Relaxed structures from a DFT study of the gas-phase protolysis MoBr4 + H2O2 → Mo(OOH)Br3 + HBr

They can include metastable forms and fragments. Learned potentials proposed many of the starting structures.

A free molecule (3 Br, 1 H, 1 Mo and 2 O atoms, triplet), relaxed in ωB97X-D3(BJ):
7
pbc="F F F"
Mo 0.042 0.039 -0.574
Br 1.779 -1.452 -1.215
Br 0.812 2.207 0.06
Br -1.042 0.488 -2.651
O -1.214 -0.639 0.65
O -0.103 -0.697 1.567
H -0.273 0.055 2.164

A free molecule (3 Br, 1 H, 1 Mo and 2 O atoms, singlet), relaxed in ωB97X-D3(BJ):
7
pbc="F F F"
Mo 0.306 0.403 0.285
Br -0.312 -1.109 2.024
Br 2.41 1.196 1.068
Br -0.978 2.399 0.208
O 0.508 -0.529 -1.329
O -0.923 -0.713 -1.263
H -1.011 -1.646 -0.993

The reactants' complex (4 Br, 2 H, 1 Mo and 2 O atoms, triplet), relaxed in ωB97X-D3(BJ):
9
pbc="F F F"
Mo 0.205 -0.428 -0.948
Br -0.558 -2.033 0.67
Br -1.444 0.997 -1.865
Br 2.478 0.3 -0.808
Br 0.449 -1.941 -2.775
O -0.971 0.988 1.753
H -1.162 0.027 1.774
O 0.1 1.045 0.825
H 0.903 1.044 1.375
